DFT results

a-In-Ga-O (cation ratio In:Ga = 2:1), O atom (bonded to 2 In and 1 Ga; to 1 In and 2 Ga without the defect; 2.35 Å from the defect) at an O vacancy (charge +2; the missing O was bonded to 3 In and 1 Ga; nearest metals Ga at 1.8 Å, In at 2.1 Å, In at 2.1 Å, In at 2.6 Å and Ga at 3.8 Å) by LAK on r2SCAN geometries (remark: such values missed their lab check; a learned potential made the glass; includes a lasting rearrangement of the glass) => oxygen-17 quadrupolar coupling C_Q 3.34 MHz
Ga<sub>2</sub>O<sub>3</sub> in the amorphous state, O atom (bonded to 3 Ga at 1.90 to 1.92 Å), defect-free quenched configuration #8 by r2SCAN with semicore states (remark: such values missed their lab check; a learned potential made the glass) => oxygen-17 quadrupolar coupling C_Q 6.09 MHz